When aluminium oxyfluoride (AlOF) [Pmn2₁] is calculated with r2SCAN meta-GGA, the net magnetization is 0.00 μB/atom.
When Bi₂InNaRb₂ [Ibam] is calculated with r²SCAN+rVV10, the net magnetization is 0.00 μB/atom.
When CsKLiCuTe2 [P-4m2] is calculated with HSE06+D3, the net magnetization is 0.00 μB/atom.
When zinc sulphide (ZnS) [Pnnm] is calculated with r²SCAN+rVV10, the net magnetization is 0.00 μB/atom.